First-principles data

Calculations on Sn4S4Te3Se [P3m1] with PET-MAD-S 1.6+D3(BJ) (machine-learned potential) yield a Hill-averaged shear modulus G_H of 14.72 GPa, a Young's modulus (Voigt–Reuss–Hill average) of 38.19 GPa, a C11 of 83.96 GPa, a C12 of 38.50 GPa, a C13 of 14.52 GPa and a C33 of 29.25 GPa.
Calculations on Si7Ge [P-43m] with DFT (r2SCAN) yield a Hill-averaged shear modulus G_H of 66.81 GPa, a Young's modulus (Voigt–Reuss–Hill average) of 161.9 GPa, an enthalpy of mixing ΔH_mix with respect to pure Fd-3m silicon and Fd-3m germanium of 6.407 meV per atom, a polycrystalline Poisson's ratio ν (Hill average) of 0.212, a Vickers hardness (empirical model) of 10.09 GPa and a polycrystalline longitudinal sound velocity of 8.191 km/s.
With PET-OMat-S (machine-learned potential), we obtain for Cs3LaLu2S6 [C2/m] a Hill-averaged shear modulus G_H of 23.19 GPa, a Young's modulus (Voigt–Reuss–Hill average) of 58.38 GPa, a maximum zone-centre phonon frequency ω_max of the modelled cell of 258.4 1/cm, an excess enthalpy over a mechanical mixture of R-3m CsLuS2 and R-3m CsLaS2 of 9.742 meV per atom, a polycrystalline Poisson's ratio ν (Hill average) of 0.259 and a polycrystalline longitudinal sound velocity of 3.766 km/s.
Calculations on Hf2AsO2Br [P21] with MACE-MPA-0+D3(BJ) (machine-learned potential) yield a Hill-averaged shear modulus G_H of 42.77 GPa, a Young's modulus (Voigt–Reuss–Hill average) of 115.4 GPa, a maximum zone-centre phonon frequency ω_max of the modelled cell of 493.8 1/cm, a polycrystalline Poisson's ratio ν (Hill average) of 0.349, a polycrystalline longitudinal sound velocity of 4.446 km/s and a transverse acoustic velocity v_T in polycrystalline form of 2.143 km/s.
Calculations on Sn3GeSi8 [P1] with PET-OMat-S (machine-learned potential) yield a Hill-averaged shear modulus G_H of 43.39 GPa, a Young's modulus (Voigt–Reuss–Hill average) of 107.1 GPa, a maximum zone-centre phonon frequency ω_max of the modelled cell of 489.3 1/cm, an excess enthalpy over a mechanical mixture of C2/m GeSi2 and C2/m SnSi2 of 7.066 meV per atom, a polycrystalline Poisson's ratio ν (Hill average) of 0.234 and a Vickers hardness (empirical model) of 6.552 GPa.
Calculations on CoNiAsSb [P3m1] with SevenNet-l3i5 (machine-learned potential) yield a Hill-averaged shear modulus G_H of 32.58 GPa, a Young's modulus (Voigt–Reuss–Hill average) of 90.06 GPa, a C11 of 160.5 GPa, a C12 of 108.4 GPa, a C13 of 102.6 GPa and a C33 of 203.7 GPa.
With PET-OMat-S (machine-learned potential), we obtain for Ni12AlGaSi2 [I4/mmm] a Hill-averaged shear modulus G_H of 91.53 GPa, a Young's modulus (Voigt–Reuss–Hill average) of 238.7 GPa, a maximum zone-centre phonon frequency ω_max of the modelled cell of 328.9 1/cm, an excess enthalpy over a mechanical mixture of P4/mmm Ni6GaSi and P4/mmm Ni6AlSi of 0.811 meV per atom, a polycrystalline Poisson's ratio ν (Hill average) of 0.304 and a polycrystalline longitudinal sound velocity of 6.338 km/s.
Calculations on NaLiAg6I8 [F-43m] with PET-OMAD-S (machine-learned potential) yield a Hill-averaged shear modulus G_H of 4.23 GPa, a Young's modulus (Voigt–Reuss–Hill average) of 12.01 GPa, a maximum zone-centre phonon frequency ω_max of the modelled cell of 246.8 1/cm and an excess enthalpy over a mechanical mixture of P-43m LiAg3I4 and P-43m NaAg3I4 of 3.397 meV per atom.
Calculations on Ga4Al2As5P [P1] with GFN1-xTB (tight binding) yield a Hill-averaged shear modulus G_H of 31.38 GPa, a Young's modulus (Voigt–Reuss–Hill average) of 80.22 GPa, a maximum zone-centre phonon frequency ω_max of the modelled cell of 375.3 1/cm, an excess enthalpy over a mechanical mixture of Cc Ga2AlP3 and Cc Ga2AlAs3 of -12.51 meV per atom, a polycrystalline Poisson's ratio ν (Hill average) of 0.278 and a Vickers hardness (empirical model) of 4.738 GPa.
With DFT (PBE), we obtain for B1 YN a Hill-averaged shear modulus G_H of 121.1 GPa, a Young's modulus (Voigt–Reuss–Hill average) of 289.9 GPa, a C11 of 314.5 GPa, a C12 of 82.07 GPa, a C44 of 124.4 GPa and a polycrystalline Poisson's ratio ν (Hill average) of 0.197.
With DFT (LDA), we obtain for Cd2Zn2TeSe3 [R3m] (remark: doubtful) a Hill-averaged shear modulus G_H of 12.90 GPa, a Young's modulus (Voigt–Reuss–Hill average) of 36.01 GPa, a C11 of 72.73 GPa, a C12 of 55.33 GPa, a C13 of 39.78 GPa and a C33 of 102.6 GPa.
Calculations on Ti4FeCo5Ga2 [Amm2] with SevenNet-0 (machine-learned potential) yield a Hill-averaged shear modulus G_H of 43.55 GPa, a Young's modulus (Voigt–Reuss–Hill average) of 120.4 GPa, a maximum zone-centre phonon frequency ω_max of the modelled cell of 339.0 1/cm, an excess enthalpy over a mechanical mixture of P63/mmc Ti2Fe3Ga and P63/mmc Ti2Co3Ga of -3.893 meV per atom, a polycrystalline Poisson's ratio ν (Hill average) of 0.383 and a polycrystalline longitudinal sound velocity of 5.617 km/s.
Calculations on TiAlGa2O6 [R3] with SevenNet-l3i5 (machine-learned potential) yield a Hill-averaged shear modulus G_H of 79.98 GPa, a Young's modulus (Voigt–Reuss–Hill average) of 212.5 GPa, a C11 of 349.8 GPa, a C12 of 175.8 GPa, a C13 of 132.4 GPa and a C33 of 294.8 GPa.
Calculations on TaNbAsP [Imm2] with PET-OMat-S (machine-learned potential) yield a Hill-averaged shear modulus G_H of 100.1 GPa and a Young's modulus (Voigt–Reuss–Hill average) of 253.6 GPa.
Calculations on Ga5P2As3 [Imm2] with MACE-MPA-0 (machine-learned potential) yield a Hill-averaged shear modulus G_H of 39.41 GPa, a Young's modulus (Voigt–Reuss–Hill average) of 100.2 GPa, a polycrystalline Poisson's ratio ν (Hill average) of 0.271, a Vickers hardness (empirical model) of 5.952 GPa, a polycrystalline longitudinal sound velocity of 5.170 km/s and a transverse acoustic velocity v_T in polycrystalline form of 2.897 km/s.
With SevenNet-l3i5 (machine-learned potential), we obtain for Al3InN4 [Cmmm] a Hill-averaged shear modulus G_H of 103.2 GPa and a Young's modulus (Voigt–Reuss–Hill average) of 270.6 GPa.